Calculated properties

Crystal, Space group, Case, Theory, Density [g cm⁻³], Average distance from each atom to its closest neighbor [Å], Lattice parameter a [Å], Lattice parameter b [Å], Unit-cell edge length c [Å], Angle β between the conventional lattice vectors a and c [degrees]
monoclinic AlInN3Sc, Cm, ordered Cm structure with 29% unlike-atom pairs, DFT (PBE), 4.702, 1.985, 5.928, 10.31, 10.57, 90.19